* TaMo3S4Se4, point defect P_S (site 2 of 4) in a sheet, site fraction 1/12: r²SCAN a 3.311 Å, lattice parameter b 11.43 Å, separation of the outermost nuclei along the surface normal 3.511 Å, mean dopant–neighbour distance over the 3 closest atoms 2.375 Å, ΔA_atom/A_atom 0.406 %
* V6IrRh [Pm-3]: LAK electronic density of states near the Fermi level (within about 0.4 eV) 0.724 states/eV per atom
* Ti3InS6 [R-3]: HSE06 calculated band gap 0.00 eV
* Mn3N2 (trimanganese dinitride) [R-3c], (0001) surface plane, 9.1 Å thick film: r²SCAN+rVV10 (remark: doubtful: it includes the strain energy of another functional's geometry) surface energy per unit area 1.48 J/m²
* AgNb3O8 [Cm]: GAM (remark: doubtful: it includes the strain energy of another functional's geometry) formation energy from the elements -1.98 eV atom⁻¹
* Ta4MnSi [P4/mcc], (101) surface, 5.8 Å film: PBEsol surface energy per unit area 2.83 J/m²
* LuAlH4F2 [I4/mmm]: SevenNet-0 (machine-learned potential) volume 14.1 Å³ per atom
* Hf4S5Se3 [P3m1], Sc substituting for Hf (site 2 of 4), 1 in 12: MACE-MPA-0+D3(BJ) (machine-learned potential) ΔE_sub 0.10 eV
* HfAlC2 [P4/mmm]: HSE06 electronic density of states near the Fermi level (within about 0.2 eV) 0.506 states/eV per atom, Fermi-surface average of v_F 4.850 10⁵ m/s
* CdZn4Se4Te [Imm2]: MACE-MPA-0+D3(BJ) (machine-learned potential) (remark: without LO-TO splitting) highest phonon wavenumber at q = 0 (without LO–TO splitting) 231 1/cm
* ScTiPd2 [P4/mmm], (110) surface, 4.5 Å film: r²SCAN nearest-neighbor distance averaged over all atoms 2.579 Å, separation of the film's two opposite outermost atomic planes 2.375 Å, shortest interatomic distance d_min 2.520 Å
* Ti2PtSi2 [P4/mbm], neutral Ti vacancy, 30-atom cell, from the pure elements: PBEsol formation energy E_f 2.51 eV
* Ru2CoAl3 [P4/mmm], (101) surface plane, 13.9 Å thick film: mTASK (remark: doubtful: the cells may be in different spin or electronic states, so their differences needn't come from the stated change) electronic density of states near the Fermi level (within about 0.2 eV) 0.647 states/eV per atom
* Ga6AlAs7 [I-4m2]: HSE06 calculated largest spacing between adjacent energy levels near the Fermi level 1.451 eV, calculated HOMO-LUMO gap 1.451 eV
* FePtPdNi [I-4m2], (100) surface plane, 5.7 Å thick film: PBEsol (remark: doubtful) spin polarisation near the Fermi level -68.47 %
* Sc2VO5 [I-4], Sb substituting for V (4-fold site), 1 in 5: PBEsol electronic density of states near the Fermi level (within about 0.4 eV) 0.270 states/eV per atom, spin polarisation near the Fermi level 78.42 %
* Cr2Ir3Rh9Pd2 [Fmm2]: PET-OMat-S (machine-learned potential) Hill-averaged shear modulus G_H 136.1 GPa, Young's modulus (Voigt–Reuss–Hill average) 342.9 GPa, maximum zone-centre phonon frequency ω_max of the modelled cell 250.6 1/cm, mixing energy relative to CrRh6Pd and CrIr6Pd in the P4/mmm structure -7.370 meV/atom, Poisson's ratio (Voigt–Reuss–Hill average) 0.260, longitudinal wave speed c_L in a polycrystal 5.572 km/s
* Rb2Se5 [C2/m], (010) surface plane, 8.5 Å thick film: HSE06 surface energy per unit area 0.18 J/m²
* Zr3Mo3N4 [R32], neutral H interstitial, 40-atom cell, from the pure elements: optB88-vdW (remark: doubtful: it includes the strain energy of another functional's geometry) formation energy E_f 0.10 eV
* ScHfPt4In2 [P-6m2], point defect In_Pt⁰ (next to 1 Hf, 3 In, 4 Pt and 3 Sc), supercell of 32 atoms: r²SCAN electronic density of states near the Fermi level (within about 0.4 eV) 0.420 states/eV per atom
* Pd3Sn [I4/mmm], (100) surface plane, 4.1 Å thick film: r²SCAN+SOC (remark: doubtful: it includes the strain energy of another functional's geometry) surface energy per unit area 1.41 J/m²
* ScZrRuGa [P4mm], point defect Cd_Sc, site fraction 1/8: BEEF-vdW electronic density of states near the Fermi level (within about 0.4 eV) 0.438 states/eV per atom
* CsAgBr2, film, in (100) orientation,, thickness ≈ 10 Å: PBEsol a 5.195 Å, lattice parameter b 10.13 Å, nearest-neighbor distance averaged over all atoms 2.872 Å, separation of the outermost nuclei along the surface normal 8.120 Å
* V6Ge2P [P31m], neutral O interstitial, 27-atom cell, from the pure elements: PBEsol formation energy E_f -2.17 eV